{"compound": "VCo3Al2", "space_group": "#123", "system": "ε_[001] = -1.2%, uniaxial", "method": "DFT-LDA", "net spin moment [μB/atom]": 0.23}
{"compound": "IrPtAl2", "space_group": "#225", "method": "HSE06 hybrid DFT", "remark": "without LO-TO splitting", "highest Γ-point phonon frequency [cm⁻¹]": 322}